When ScTiSnN (P63mc) is calculated with r2SCAN meta-GGA, the electrons per atom (filled shells, Sn 5p) is 2.9, the band centre from the Fermi level (filled shells, Sn 5p) is -3.52 eV, the electrons per atom (filled shells, N 2p) is 4.2 and the band centre from the Fermi level (filled shells, N 2p) is -5.09 eV. When La3Mg3PtIn2 (P-62m) is calculated with r2SCAN meta-GGA, the electrons per atom (filled shells, La 5d) is 2.3, the band centre from the Fermi level (filled shells, La 5d) is -1.51 eV, the electrons per atom (filled shells, La 4f) is 0.1, the band centre from the Fermi level (filled shells, La 4f) is -1.25 eV, the electrons per atom (filled shells, Pt 5d) is 9.1 and the band centre from the Fermi level (filled shells, Pt 5d) is -3.23 eV.